MACE-MPA-0 (machine-learned potential) gives Hf2 N4 Nb1 Zr1 [Pmmm, no. 47] an enthalpy of formation of -1.59 eV per atom. GGA-PBEsol predicts that Ga3 Hf2 Ir3 Mg3 Ti1 [Imm2, no. 44] has a frequency of the lowest Γ-point optical mode (negative values denote imaginary frequencies) of 66.24 cm^-1.